Simulation summary

[HSE06] Au2AgI3 (space group No. 113): calculated minimum direct energy gap = 2.17 eV
[r2SCAN] Ta2CoC2 (space group Immm): density = 14.11 g/cc, energy relative to competing phases = 519 meV per atom, cohesive energy of the solid = 7.20 eV/atom, DOS at E_F = 0.64 per eV per atom
[DD-r2SCANH with spin-orbit coupling] AlCu2BS4 (space group No. 82): smallest vertical gap relative to the band gap E_g, both from DD-r2SCANH = 0.00 eV
[r2SCAN] Y2Ir3Si5 (space group Ibam): Fermi-level density of states projected onto silicon p orbitals = 0.112 per eV per atom of any kind
[r2SCAN] Au2CaO4 (space group No. 88): K_0 = 114 GPa
[r2SCAN] LiMnAlAs2 (space group P-4m2): density = 3.74 g/cc, cohesive energy of the solid = 3.43 eV/atom
[PBE] Ca2AsH (space group No. 166): net magnetic moment μ = 0.0 μB/atom
[PBE] PbI2 (space group C2/m): calculated VBM–CBM gap = 2.0 eV; vs expt.: PbI2 (P-3m1): band gap = 2.32 eV (298 K, direct)
[r2SCAN+rVV10] Sr2CsSb (space group No. 225): formation energy per atom = -0.3 eV/atom
[r2SCAN] BiZnSrF (space group No. 129): volume = 23 Å3/atom
[r2SCAN+U] HfCdF6 (space group No. 148): net magnetic moment μ = 0.0 μB/atom
[HSE06] Hf4Li3As5 (space group No. 164): calculated VBM–CBM gap = 0.0 eV